formula; symmetry; system; functional; remark; total spin magnetic moment of the cell [μB]; highest spin moment of any atom [μB]
In2AsSb; Pmc21; neutral Sb vacancy, 32-atom cell; TM; doubtful: the moment doesn't fit the electron count, so bands are partly filled on this k-mesh; 0.747; 0.129